Calculated properties

We ran r2SCAN+rVV10 on the (102) ottemannite Sn₂S₃ surface and found that its γ_surf is 0.31 J/m2.
When K2NiF4-type Ca2SiO4 (I4/mmm) is calculated with r2SCAN meta-GGA, the net magnetic moment μ is 0.00 μB/atom.